shorted metal-ferroelectric-metal structure of Pca2_1 Hf0.5Zr0.5O2(111) with Ru(0001) as top and bottom electrodes, 6 cation planes thick, ordered alloy, hcp Ru strained to fit the film, abrupt single-domain model, polarization counted from cubic fluorite, with Zr in place of all the outermost cations at its top interface / PBEsol with a finer k-mesh on r2SCAN+rVV10 geometries (remark: not checked against measurements) / areal energy difference ΔE/A (polarised up minus polarised down): -0.03 J m-2
a shorted capacitor of polar (Pca21) Hf0.5Zr0.5O2 (001) between Ta-ended TaN(111) electrodes, 8 cation planes thick, ordered alloy, rock-salt TaN strained to fit the film, abrupt single-domain model, polarization counted from cubic fluorite, with 1 O added for each outermost cation at its top interface / spin-polarized r2SCAN+rVV10 on geometries relaxed without spin (remark: not checked against measurements; an electrode reconstructed) / areal energy difference ΔE/A (polarised up minus polarised down): 0.30 J m-2
a shorted capacitor of wurtzite Al0.67Sc0.33N (0001) between Ti-ended TiN(111) electrodes, 8 cation planes thick, ordered alloy with zigzag chains of the rarer cation, rock-salt TiN strained to fit the film, abrupt single-domain model, with 1 N removed and 1 O added for each outermost cation at its top interface / RPBE on r2SCAN+rVV10 geometries (remark: not checked against measurements; the electrode is strained by up to 5.6%) / areal energy difference ΔE/A (polarised up minus polarised down): -1.04 J m-2
MFM capacitor at V = 0 (film: Pca21 Hf0.5Zr0.5O2 (001), both electrodes: TiN (111) with Ti termination), 8 cation planes thick, ordered alloy, rock-salt TiN strained to fit the film, abrupt single-domain model, polarization counted from cubic fluorite, with Sc in place of all the outermost cations and 1/2 O removed for each outermost cation at its top interface / spin-polarized r2SCAN+rVV10 on geometries relaxed without spin (remark: not checked against measurements) / areal energy difference ΔE/A (polarised up minus polarised down): -0.57 J m-2
MFM capacitor at V = 0 (film: Pca21 HfO2 (001), both electrodes: TiN (111) with Ti termination), 8 cation planes thick, rock-salt TiN strained to fit the film, abrupt single-domain model, polarization counted from cubic fluorite, with 1/2 O removed for each outermost cation at its top interface / PBEsol on r2SCAN+rVV10 geometries (remark: not checked against measurements) / areal energy difference ΔE/A (polarised up minus polarised down): -0.11 J m-2
shorted MIM capacitor with a wurtzite Al0.67Sc0.33N(0001) dielectric and Mo(110) electrodes, 8 cation planes thick, ordered alloy with zigzag chains of the rarer cation, bcc Mo strained to fit the film, single domain, with Y in place of all the outermost cations at its top interface / PBEsol on r2SCAN+rVV10 geometries (remark: not checked against measurements; an interface reacted; an energy is sensitive to spin) / areal energy difference ΔE/A (polarised up minus polarised down): 0.33 J m-2
MFM capacitor at V = 0 (film: Pca21 Hf0.5Zr0.5O2 (001), both electrodes: RuO2 (100) with O termination), 8 cation planes thick, ordered alloy, rutile RuO2 strained to fit the film, abrupt single-domain model, polarization counted from cubic fluorite, with 1/2 O removed and 1/2 F added for each outermost cation at its top interface / LDA on r2SCAN+rVV10 geometries (remark: not checked against measurements; an electrode reconstructed; an energy is sensitive to spin) / areal energy difference ΔE/A (polarised up minus polarised down): 0.31 J m-2
a shorted capacitor of polar (Pca21) ZrO2 (001) between Mo(110) electrodes, 8 cation planes thick, bcc Mo strained to fit the film, abrupt single-domain model, polarization counted from cubic fluorite, with 1 O removed for each outermost cation at its top interface / LDA on r2SCAN+rVV10 geometries (remark: not checked against measurements; an energy is sensitive to the k-mesh) / areal energy difference ΔE/A (polarised up minus polarised down): 0.17 J m-2
FE PbTiO3 (tetragonal, P4mm, (001) orientation) between the Co-terminated faces of two CoAl(001) electrodes shorted together, film of 16 cation layers, bottom termination TiO2, top termination PbO, CsCl-structure CoAl electrodes matched to the film lattice, ideal abrupt interfaces, single-domain / RPBE on r2SCAN+rVV10 geometries (remark: not checked against measurements) / areal energy difference ΔE/A (polarised up minus polarised down): -0.06 J m-2